{"compound": "a single Mn adatom at an A step (with a square microfacet) of Ru(0001)", "method": "RPBE", "relative energy of the lower-edge step site (terrace = 0) [eV]": -0.837}
{"compound": "a single Au adatom at a B step (with a triangular microfacet) of Ag(111)", "method": "r2SCAN+rVV10", "relative energy of the lower-edge step site (terrace = 0) [eV]": -0.632}